Computed values

According to r2SCAN+U, cubic Rb2LiPuF6 (Fm-3m) has an electrons per atom (filled shells, Rb 4p) of 5.9, a band centre from the valence band top (filled shells, Rb 4p) of -11.25 eV, an electrons per atom (filled shells, Pu 6d) of 1.1, a band centre from the valence band top (filled shells, Pu 6d) of -5.70 eV, an electrons per atom (filled shells, Pu 5f) of 5.2 and a band centre from the valence band top (filled shells, Pu 5f) of -0.37 eV.